Calculations on In on Si's site at the Frank partial of interstitial type in elemental silicon (Si) (Fd-3m) (Burgers vector 1/3⟨111⟩, line along ⟨110⟩, fault plane (111), core structure: 5/7 ring, with every atom fourfold, one defect per 15.4 Å of line) with HSE06 on r2SCAN geometries (remark: not checked against measurements) yield a most stable charge state at the dislocation core with the Fermi level at mid-gap of -1 e, a thermodynamically stable defect charge state in bulk, midgap Fermi level of -1 e, a (+1/-1) transition level above the bulk valence band maximum for the defect at the dislocation core of 0.55 eV and an ε(0/-1) − E_VBM in the bulk of 0.13 eV. With ωB97X-D3(BJ), we obtain for the gas-phase reaction MoO2Br2 + cyclo[OSiH2OSiH2OSiH2] → MoO2(OSiH2OSiH2OSiH2Br)Br (second reactant: a molecular model of a siloxane ring of three Si; surface modeled: silica) an entropy of the singlet transition state relative to the separated reactants at 298 K and 1 bar of -180.7 J/(mol K) and a ZPE(TS) − ΣZPE(isolated reactants) for the singlet path of 2.6 kJ/mol. Calculations on gas-phase cleavage of the parent ion MoCl(NH₂)⁺ into the fragment ion Mo(NH₂)⁺ and atomic Cl with ωB97M-V//ωB97X-D3(BJ) (remark: not checked against measurements) yield a reaction energy for dissociation at 0 K of 3.53 eV. With ωB97M-V//ωB97X-D3(BJ), we obtain for the reactant complex of the gas-phase abstraction CrO2Cl2 + H → CrO2Cl + HCl (doublet) (remark: not checked against measurements) a relative enthalpy ΔH at 298 K (isolated reactants taken as zero) of 1.0 kJ/mol.